hafnium zirconium oxide (HfZrO₄) in Pc, (010) face, 5.0-Å-thick slab by DFT-PBEsol -> mean distance to the nearest neighbour 1.999 Å, distance between the film's outermost nuclei 4.187 Å, shortest distance between two atoms 1.950 Å
GeO₄Si in I4₁md, (110) face, 4.3-Å-thick slab by HSE06@PBE -> calculated band gap 4.89 eV
nickel copper antimonide (NiCuSb₂) in P3̄m1, aluminum-for-nickel substitution, x_Al = 11.1% by DFT-r2SCAN -> density of states within about 0.4 eV of the Fermi level 0.378 states/eV per atom
In₂PSb in P3m1, with +0.5% equibiaxial strain applied parallel to (0001) by DFT (LDA) -> lattice constant a 4.351 Å, lattice constant c 7.138 Å